DFT results

Calculations on an oxygen-site vacancy complexed with a zirconium-for-yttrium substitution in bixbyite Y2O3 (charge +1, on the Y site with 6 O at 2.25 to 2.33 Å, atom: Y with 5 O at 2.23 to 2.29 Å, 2.3 Å from the defect) with r2SCAN ΔSCF (remark: such values missed their lab check, which had only other elements) yield an Y 3d core-level shift relative to the same site in the perfect crystal of 0.03 eV, an Y 3d XPS chemical shift vs. the mean of all yttrium sites in the defect-free crystal of 0.11 eV, an initial-state Y 3d binding-energy shift with respect to the corresponding site in the pristine crystal of 0.37 eV and a final-state term of the Y 3d CLS (referenced to the equivalent site in the defect-free bulk) of -0.34 eV.